Computed values

Compound	Space group	Functional	Result
Na$_2$Co(SeO$_4$)$_2$	#2	r2SCAN+U	Se–O nearest-neighbor distance 1.63 angstrom; Co–O nearest-neighbor distance 2.03 angstrom; Na–O nearest-neighbor distance 2.33 angstrom
C$_{10}$H$_{18}$N$_8$NiO$_2$	#2	r2SCAN+rVV10	N–H nearest-neighbor distance 1.01 angstrom; C–H nearest-neighbor distance 1.09 angstrom; O–N nearest-neighbor distance 1.24 angstrom; shortest N–N bond length 1.30 angstrom; C–N nearest-neighbor distance 1.32 angstrom; Ni–N nearest-neighbor distance 1.84 angstrom
Er$_3$Ga$_2$	#140	r2SCAN	shortest Ga–Ga bond length 2.75 angstrom; Er–Ga nearest-neighbor distance 2.87 angstrom
Na$_3$TlF$_7$	#8	r2SCAN	Tl–F nearest-neighbor distance 2.14 angstrom; Na–F nearest-neighbor distance 2.24 angstrom
Sr$_2$PdAu$_3$Ga$_4$	#115	r2SCAN	Au–Ga nearest-neighbor distance 2.56 angstrom; Pd–Ga nearest-neighbor distance 2.56 angstrom; Sr–Au nearest-neighbor distance 3.41 angstrom
RbFe(HPO$_3$)$_2$	#186	r2SCAN+U	H–P nearest-neighbor distance 1.39 angstrom; P–O nearest-neighbor distance 1.52 angstrom; Fe–O nearest-neighbor distance 2.01 angstrom; Rb–O nearest-neighbor distance 3.04 angstrom
Mg3Ag2Au4	C2/c	r2SCAN	Mg–Au nearest-neighbor distance 2.74 angstrom; Ag–Au nearest-neighbor distance 2.81 angstrom
CrTiF5	C2/m	r2SCAN+U	Ti–F nearest-neighbor distance 1.92 angstrom; Cr–F nearest-neighbor distance 1.96 angstrom
TlPbMnCl$_6$	#1	r2SCAN+U+rVV10	Mn–Cl nearest-neighbor distance 2.28 angstrom; Pb–Cl nearest-neighbor distance 2.74 angstrom; Tl–Cl nearest-neighbor distance 3.11 angstrom
C17H14O6S	P-1	r2SCAN+rVV10	C–H nearest-neighbor distance 1.08 angstrom; C–O nearest-neighbor distance 1.21 angstrom; shortest C–C bond length 1.36 angstrom; O–S nearest-neighbor distance 1.43 angstrom
Ag5Sn	C2/m	r2SCAN	shortest Ag–Ag bond length 2.94 angstrom; Ag–Sn nearest-neighbor distance 2.95 angstrom
HfPdGa	#190	r2SCAN	Pd–Ga nearest-neighbor distance 2.59 angstrom; Hf–Pd nearest-neighbor distance 2.77 angstrom